DFT results

1. ZnO (P63mc) with Al on 2.78% of the Zn sites (1.2×10²¹ cm⁻³), periodic array of neutral dopants, at the undoped r2SCAN lattice, no spin-orbit coupling: TASK on r²SCAN geometries (remark: not checked against measurements) theoretical intrinsic band gap of the host material 2.069 eV
2. Ga-doped Ge (Fd-3m, 8.1×10²⁰ cm⁻³, 1.85 at.% substitutional Ga), periodic array of neutral dopants, at the undoped r2SCAN lattice, no spin-orbit coupling, conduction band edge taken at L: r2SCAN (remark: not checked against measurements; the band edge that is followed isn't the host's outermost in this method) theoretical intrinsic band gap of the host material 0.448 eV
3. Ge (Fd-3m) with B on 3.12% of the Ge sites (1.4×10²¹ cm⁻³), periodic array of neutral dopants, at the undoped r2SCAN lattice, no spin-orbit coupling, conduction band edge taken at L: TASK on r²SCAN geometries (remark: not checked against measurements; the band edge that is followed isn't the host's outermost in this method) theoretical intrinsic band gap of the host material 0.785 eV
4. InAs:O (F-43m, [O] = 1.1×10²¹ cm⁻³, 6.25% of the As sublattice), periodic array of neutral dopants, at the undoped r2SCAN+rVV10 lattice, no spin-orbit coupling: HSE06 on r²SCAN geometries (remark: not checked against measurements) theoretical intrinsic band gap of the host material 0.382 eV